We ran DFT (r2SCAN) on Sb-site As in MgBa2SbO6 (Fm-3m) (1 of 4 replaced) and found that its unit-cell parameter a is 8.148 angstrom, its mean dopant–neighbour distance over the 6 closest atoms is 1.847 angstrom and its relative change in volume per atom is -1.667 %.
We ran DFT (r2SCAN) on Mg3ZnSi4N8 (P1) and found that its unit-cell parameter a is 4.995 angstrom, its unit-cell edge length b is 5.260 angstrom and its unit-cell edge length c is 6.397 angstrom.
We ran DFT-PBEsol on ordered Ni3In0.5Al0.5 (P4/mmm) and found that its density of electronic states g(E) within roughly 0.4 eV on either side of the Fermi level is 1.035 states/eV per atom, its spin polarization near the Fermi level is -25.09 % and its maximum site-projected spin moment is 0.316 μB.
We ran r²SCAN+D3(BJ) on Pd-site Ag (10-fold site) in ordered PdGe0.5Si0.5 (P4mm) (1 of 16 replaced) and found that its density of electronic states g(E) within roughly 0.4 eV on either side of the Fermi level is 0.295 states/eV per atom.
We ran PET-MAD-S 1.6 (machine-learned potential) on SnZr2 (I4/mmm) and found that its c44 is 65.33 GPa and its VRH Poisson's ratio is 0.391.
We ran r²SCAN+rVV10+SOC on a 2D slab of SnZr4Se10 and found that its valence band maximum below the vacuum level is 6.00 eV.
When the Cu2Nb(10-11) surface (P6/mmm) (10.5 Å thick) is calculated with DFT-PBEsol, the theoretical electronic band gap is 0.00 eV.
When the ordered Zr0.5Ti0.5Si(100) surface (Pmn21) (5.6 Å thick) is calculated with DFT (r2SCAN), the density of electronic states g(E) within roughly 0.2 eV on either side of the Fermi level is 0.463 states/eV per atom.
We ran hybrid DFT (HSE06) on a neutral P monovacancy in Pd2SrGeP (I4mm) (25-atom supercell, elemental reference states) (remark: doubtful: it includes the strain energy of another functional's geometry) and found that its defect formation energy is 1.90 eV.
When Cu-site Ag in CuNi2Ru (Cm) (1 of 9 replaced) is calculated with GAM (remark: doubtful), the total magnetization of the cell is 17.72 μB.
When theta-aluminium oxide is calculated with PBEsol+D3 (remark: doubtful: it includes the strain energy of another functional's geometry), the ΔE_f is -3.08 eV/atom. In the lab, Al2O3 (corundum, R-3c) shows a formation enthalpy of -1675.7 kJ/mol (single crystal, 298.15 K, combustion calorimetry).
We ran MACE-MPA-0+D3(BJ) (machine-learned potential) on the (11-20) surface of AlSnO3 (P-31m) (7.5 Å film) and found that its surface energy γ is 0.44 J/m².
When a neutral Mg antisite on the Ni site in NiMgO3 (R-3) (40 atoms/cell) is calculated with PBEsol+U, the total magnetization of the cell is 2 μB and the maximum site-projected spin moment is 0.265 μB.
When MgKSbBr2Cl4 (C2) is calculated with DFT (r2SCAN), the Debye temperature from elastic wave velocities is 154.9 K.
We ran hybrid DFT (HSE06) on the AlGaIrCa(001) surface (C2/m) (21.3 Å thick) (remark: doubtful: it includes the strain energy of another functional's geometry) and found that its surface energy γ is 1.10 J/m².
We ran HISS on the strontium fluorotitanate(11-20) surface (R-3m) (10.7 Å thick) and found that its theoretical electronic band gap is 7.50 eV.
When a 2D slab of Ga2In2S3Te3 is calculated with DFT (r2SCAN) (remark: doubtful), the conduction band minimum below the vacuum level is 4.75 eV.
When neutral interstitial H in AlBr4 (P-1) (30 atoms/cell) is calculated with r²SCAN+D3(BJ), the theoretical largest E_g near the Fermi energy is 2.380 eV and the theoretical E_LUMO − E_HOMO is 2.380 eV.
We ran DFT (r2SCAN) on BaCoTaO5 (C2/c) and found that its net magnetization is 0.50 μ_B/atom.
We ran rVV10 on Sn2MnO2Cl2 (C2/m) (remark: not the ground state) and found that its orientationally averaged effective hole mass (harmonic average) is 1.415 m_0, its VRH shear modulus G is 16.81 GPa, its modulus of elasticity (Hill average) is 43.51 GPa, its maximum site-projected spin moment is 4.135 μB and its VRH Poisson's ratio is 0.294.
We ran DFT (r2SCAN) on the IrK2Cl2Br4(001) surface (C2/m) (11.7 Å thick) and found that its density of electronic states g(E) within roughly 0.2 eV on either side of the Fermi level is 0.439 states/eV per atom, its spin polarization near the Fermi level is -90.60 % and its maximum site-projected spin moment is 0.581 μB.
We ran hybrid DFT (HSE06) on a neutral Co antisite on the Si site in CoHfSi (Pnma) (24 atoms/cell) and found that its density of electronic states g(E) within roughly 0.4 eV on either side of the Fermi level is 0.454 states/eV per atom.
We ran SevenNet-0 (machine-learned potential) on a neutral Co monovacancy in Co4CaP2 (P42/mnm) (28-atom supercell, elemental reference states) and found that its defect formation energy is 1.04 eV.
When the (010) surface of LiMgInO3 (Imm2) (10.7 Å film) is calculated with SCAN (remark: doubtful: it includes the strain energy of another functional's geometry), the surface energy γ is 1.04 J/m².